| compound | theory | distance to the nearest Ni atom (at the easiest hop's saddle) [Å] | height above the clean surface's outermost atom (at the easiest hop's saddle) [Å] | Bader charge (at the easiest hop's saddle) [e] | magnitude of its Hirshfeld spin moment (at the easiest hop's saddle) [μB] |
|---|---|---|---|---|---|
| single iridium atom on the (111) face of nickel | RPBE | 2.31 | 1.79 | -0.32 | 1.52 |